DFT results

[r²SCAN] rhombohedral Be2 C5 Zr5 [No. 166]: calculated energy gap = 0.00 eV